Calculated properties

At the r2SCAN with semicore states level, an O atom (bonded to 2 In and 1 Ga at 1.85 to 2.25 Å) in In-Ga-O in the amorphous phase (In:Ga at. ratio 2:1) (no defects, quench #1) (remark: such values missed their lab check; a learned potential made the glass) shows a ¹⁷O NMR quadrupolar coupling parameter C_Q of -2.46 MHz.
According to r2SCAN, near-interface oxygen vacancy in a-Al<sub>2</sub>O<sub>3</sub>/a-InGa<sub>3</sub>Zn<sub>2</sub>O<sub>8</sub> (at a depth of 2.6 Å in amorphous InGa<sub>3</sub>Zn<sub>2</sub>O<sub>8</sub> from interface 1, with 1 Ga and 2 Zn nearest neighbors) (remark: one site in one model; one charge is only metastable; the glass itself may hold the carrier; includes a wider rearrangement of the stack; not converged with the cell's size; a lower structure may be missing; the same calculation in HSE06 missed its lab check) has a (+2/+1) charge transition level above the a-InGa<sub>3</sub>Zn<sub>2</sub>O<sub>8</sub> VBM of 2.27 eV and a (+2/0) charge transition level above the a-InGa<sub>3</sub>Zn<sub>2</sub>O<sub>8</sub> VBM of 1.74 eV.
According to transition-state theory on optB88-vdW//r2SCAN+rVV10, the reaction [C2H3O2]* + Zr(NMe2)4 → NMe2* + [C2H3O2]Zr(NMe2)3 (Zr(NMe2)4 = tetrakis(dimethylamido)zirconium) at a full inhibitor layer of acetic acid (bound by AcOH + OH* → C2H3O2* + H2O; 3.4 per nm²), less one molecule per cell, on OH-terminated amorphous SiO<sub>2</sub> (4.1 OH nm⁻²) (10 Pa gas pressure, 1.45 nm² cell) (remark: not checked against measurements; an unconfirmed saddle; one patch of a glass that a learned potential made; the slab has a lower form; with estimated vibrations) has a log10 of net reaction events per site per second at 150 °C, disregarding competing reactions of 4.0, a log10 of net reaction events per site per second at 250 °C, disregarding competing reactions of 2.7 and a log10 of net reaction events per site per second at 350 °C, disregarding competing reactions of 1.4.
According to CCSD(T)//ωB97X-D3(BJ), the gas-phase dissociative electron attachment e⁻ + GeFCl3 → GeFCl2⁻ + Cl (remark: not checked against measurements) has a 0 K thermochemical threshold energy of 0.09 eV.